crystal & case & functional & remark & adsorption energy (negative if bound) [eV] & adsorption energy (against half a free N2 molecule) [eV] \\
\hline
atomic N adsorbed on α-cristobalite SiO2(101) with 4.9 Cl per nm² & coverage 0.61 per nm² & ωB97M-V//r2SCAN+rVV10 & not checked against measurements; at best metastable, as a reacted form is lower in r2SCAN+rVV10 & -0.11 & 4.90 \\